DFT results

an optimally tuned hybrid (PBE-based) gives Li<sub>3</sub>CuV<sub>4</sub>O<sub>12</sub> (C2) a short-range HFX fraction α<sub>SR</sub> (tuned) of 19.0 % and a ⟨r²⟩ − ⟨r⟩² of the Wannier function used for tuning of 3.82 Å².